DFT results

HSE06 predicts that the Ar$_{i}$ defect in magnesia has a r$_{min}$(Ar–Mg), charge state q = 0 of 2.16 angstrom.